First-principles data

crystal & case & method & ¹⁴N isotropic hyperfine coupling constant [MHz] & nitrogen-14 anisotropic hyperfine parameter (A∥ − a)/2 [MHz] & e²Qq/h (¹⁴N) [MHz] & asymmetry parameter η & spin-up minus spin-down electron count in the atom's Voronoi cell [electrons] & site-projected net spin of s character (PAW sphere) [electrons] \\
\hline
aluminum nitride & Zn-Y pair (Zn_Al–Y_Al), charge 0, spin 1/2, about Cs symmetry, nucleus: N with 4 Al at 1.85 to 1.91 Å, 2.85 Å from the atom with the most spin, mean of 2 alike & HSE06 hybrid DFT & 0.80 & 1.45 & -0.33 & 0.46 & 0.023 & 0.001 \\